Crystal & Theory & Remark & Result \\
\hline
P2_1/c Bi2O3(11-1)/R-3m YOF(0001) heterojunction & r2SCAN+rVV10 with HSE06 band edges & - & valence offset (film less substrate) 1.34 eV \\
P-4m2 AlGaAs2(001) [zincblende (100)]/I-42d ZnSnP2(100) heterojunction, lattice match 2 & r2SCAN+rVV10 with dielectric-dependent hybrid r2SCAN band edges & not checked against measurements & valence offset (film less substrate) 0.01 eV; conduction offset (film less substrate) 0.08 eV \\
F-43m AlSb(110) on I-42d CuGaTe2(110) & HSE06 hybrid DFT & - & valence offset (film less substrate) 0.07 eV \\
P-31m Li2ZrF6(10-10)/I4/mmm Ca4As2O(103) heterojunction & r2SCAN+rVV10 with HSE06 band edges & - & valence offset (film less substrate) -6.74 eV; conduction offset (film less substrate) 0.38 eV \\